Calculations on monoclinic FrS8Sc5 [C2/m] with r2SCAN yield a mean Bader basin volume (Fr) of 38.7 Å³, a mean Bader basin volume (Sc) of 10.2 Å³ and a mean Bader basin volume (S) of 29.6 Å³.